Simulation summary

KCd2F6 (P-31m) by r²SCAN -> minimum Cd–F interatomic distance 2.18 Å, minimum K–F interatomic distance 2.68 Å
Nb2AlSb3 (P-4m2) by r²SCAN -> minimum Al–Sb interatomic distance 2.71 Å, minimum Nb–Al interatomic distance 2.87 Å, minimum Nb–Sb interatomic distance 2.87 Å
CaAl4S7 (Pmn2_1) by r²SCAN -> minimum Al–S interatomic distance 2.23 Å, minimum Ca–S interatomic distance 2.75 Å
SrNiNpS3 (Cmcm) by r²SCAN -> minimum Ni–S interatomic distance 2.27 Å, minimum Np–S interatomic distance 2.70 Å, minimum Sr–S interatomic distance 2.98 Å
Y5In2Ge (I4/mcm) by r²SCAN -> In–In nearest-neighbor distance 2.93 Å, minimum Y–In interatomic distance 3.12 Å, minimum Y–Ge interatomic distance 3.27 Å
ZnSn2 (Fm-3m) by r²SCAN -> minimum Zn–Sn interatomic distance 2.90 Å
Y3Ni4Zn4 (Immm) by r²SCAN -> Ni–Ni nearest-neighbor distance 2.38 Å, minimum Ni–Zn interatomic distance 2.46 Å, minimum Y–Ni interatomic distance 2.85 Å
La12Co6Te (Im-3) by r²SCAN -> Co–Co nearest-neighbor distance 2.26 Å, minimum La–Co interatomic distance 2.76 Å, minimum La–Te interatomic distance 3.79 Å
Ca2Sn2Bi (P4/mbm) by r²SCAN+rVV10 -> Sn–Sn nearest-neighbor distance 2.84 Å, minimum Sn–Bi interatomic distance 3.20 Å, minimum Ca–Sn interatomic distance 3.24 Å
SrPt4Ag (F-43m) by r²SCAN -> Pt–Pt nearest-neighbor distance 2.69 Å, minimum Pt–Ag interatomic distance 3.16 Å, minimum Sr–Pt interatomic distance 3.16 Å
Ir (iridium) (P4_2/mnm) by r²SCAN -> Ir–Ir nearest-neighbor distance 2.65 Å
La6RuAu2 (P21/c) by r²SCAN -> minimum La–Ru interatomic distance 2.76 Å, minimum La–Au interatomic distance 3.08 Å
Tl4PoCl2 (I-42d) by r²SCAN+rVV10 -> minimum Tl–Cl interatomic distance 3.14 Å, minimum Tl–Po interatomic distance 3.30 Å
MgRuZn2 (P4/mmm) by r²SCAN -> minimum Mg–Zn interatomic distance 2.70 Å, minimum Ru–Zn interatomic distance 2.70 Å
RbCaBiBr6 (P312) by r²SCAN+rVV10 -> minimum Bi–Br interatomic distance 2.87 Å, minimum Ca–Br interatomic distance 2.89 Å, minimum Rb–Br interatomic distance 3.37 Å
LiTlCe2Br8 (P2/m) by r²SCAN+U -> minimum Li–Br interatomic distance 2.73 Å, minimum Ce–Br interatomic distance 2.87 Å, minimum Tl–Br interatomic distance 3.22 Å
ScCoB (Pnma) by r²SCAN -> minimum Co–B interatomic distance 1.98 Å, minimum Sc–B interatomic distance 2.53 Å
Ag4Ga2Al3 (P3m1) by r²SCAN -> minimum Ag–Ga interatomic distance 2.66 Å, minimum Ag–Al interatomic distance 2.75 Å, minimum Ga–Al interatomic distance 2.80 Å
Co2Ni8Pt (C2/m) by r²SCAN -> minimum Co–Ni interatomic distance 2.43 Å, Ni–Ni nearest-neighbor distance 2.43 Å, minimum Ni–Pt interatomic distance 2.53 Å
Pd8As2S (C2/m) by r²SCAN -> minimum Pd–As interatomic distance 2.40 Å, minimum Pd–S interatomic distance 2.49 Å
Mg8Co (I4/mmm) by r²SCAN -> minimum Mg–Co interatomic distance 2.78 Å, Mg–Mg nearest-neighbor distance 2.99 Å
Rb2CuCrS4 (Fddd) by r²SCAN+rVV10 -> minimum Cr–S interatomic distance 2.15 Å, minimum Cu–S interatomic distance 2.27 Å, minimum Rb–S interatomic distance 3.34 Å
VPO4·2H2O (P2_1/c) by r²SCAN+U -> minimum H–O interatomic distance 0.98 Å, minimum P–O interatomic distance 1.54 Å, minimum V–O interatomic distance 1.97 Å
CsSeH (cesium hydroselenide) (P2_1/m) by r²SCAN+rVV10 -> minimum H–Se interatomic distance 1.47 Å, minimum Cs–Se interatomic distance 3.75 Å
BaPtRhO6 (P312) by r²SCAN -> minimum Rh–O interatomic distance 1.95 Å, minimum Pt–O interatomic distance 1.98 Å, minimum Ba–O interatomic distance 2.67 Å
CsCl-type CaPd (Pm-3m) by r²SCAN -> minimum Ca–Pd interatomic distance 3.03 Å
Pu3PbH (Pm-3m) by r²SCAN -> minimum Pu–H interatomic distance 2.44 Å, minimum Pu–Pb interatomic distance 3.45 Å
K3NaIrO6 (R-3c) by r²SCAN -> minimum Ir–O interatomic distance 1.87 Å, minimum Na–O interatomic distance 2.38 Å, minimum K–O interatomic distance 2.71 Å
C12H11ClN2O3 (P2_1) by r²SCAN+rVV10 -> minimum H–O interatomic distance 0.98 Å, minimum H–N interatomic distance 1.04 Å, minimum C–H interatomic distance 1.08 Å, minimum C–O interatomic distance 1.24 Å, minimum C–N interatomic distance 1.29 Å, C–C nearest-neighbor distance 1.36 Å
RbAg3GeS4 (P21/m) by r²SCAN+rVV10 -> minimum Ge–S interatomic distance 2.18 Å, minimum Ag–S interatomic distance 2.38 Å, minimum Rb–S interatomic distance 3.34 Å
AgTe (C2/m) by r²SCAN+rVV10 -> Te–Te nearest-neighbor distance 2.91 Å, minimum Ag–Te interatomic distance 2.94 Å
Y2RhGa6 (P-3m1) by r²SCAN -> minimum Rh–Ga interatomic distance 2.53 Å, minimum Y–Ga interatomic distance 3.05 Å